First-principles data

## Ir (Fm-3m), free-standing 0.68 nm thick (110) film, 5 atomic layers, with 9.5 Cl atoms/nm² adsorbed in an ordered layer on the top face, 300 K, current along [001]
RPBE on rescaled r2SCAN geometries results
remark: not checked against measurements; functionals differ widely on its moments; the adsorbed atoms are so close that they probably repel and overlap
ballistic conductance per width: 10.0 G₀/nm
ballistic conductance per cross-sectional area: 1.13 ×10¹⁵ S/m²
ratio to the bulk's ballistic conductance per area: 0.562
ratio to the bulk's conductivity (at the same constant relaxation time): 0.240
ratio to the clean film's ballistic conductance (along the same crystal direction): 0.799

## RuAl (Pm-3m), suspended (111)-oriented film, 0.78 nm in thickness,, 9 atomic layers, Al-terminated on both sides, ordered Cl adlayer of 6.5 atoms/nm² on the top surface, T = 300 K, transport along [10-1]
r²SCAN results
remark: not checked against measurements
ballistic conductance per width: 6.44 G₀/nm
ballistic conductance per cross-sectional area: 0.643 ×10¹⁵ S/m²
ratio to the bulk's ballistic conductance per area: 0.473
ratio to the bulk's conductivity (at the same constant relaxation time): 0.309
ratio to the clean film's ballistic conductance (along the same crystal direction): 1.30

## Mo (Im-3m), suspended (110)-oriented film, 0.67 nm in thickness,, 3 atomic layers thick, top surface covered by an ordered fluorine overlayer at 7.1 atoms nm⁻², T = 300 K, current ∥ [1-1-1]
RPBE on rescaled r2SCAN geometries results
remark: not checked against measurements
ballistic conductance per width (Fermi level shifted by -0.2 eV): 10.6 G₀/nm
ballistic conductance per width (Fermi level shifted by -0.1 eV): 8.76 G₀/nm
ballistic conductance per width (Fermi level shifted by +0.1 eV): 8.96 G₀/nm
ballistic conductance per width (Fermi level shifted by +0.2 eV): 10.5 G₀/nm

## CoSi2 (Fm-3m), free-standing 1.74 nm thick (111) film, 17 atomic layers, both faces Si-terminated and cut 1.53 Å above the next Si layer, 300 K, current along [10-1]
RPBE on rescaled r2SCAN geometries results
remark: not checked against measurements
ballistic conductance per width (Fermi level shifted by -0.2 eV): 17.8 G₀/nm
ballistic conductance per width (Fermi level shifted by -0.1 eV): 16.3 G₀/nm
ballistic conductance per width (Fermi level shifted by +0.1 eV): 15.5 G₀/nm
ballistic conductance per width (Fermi level shifted by +0.2 eV): 14.8 G₀/nm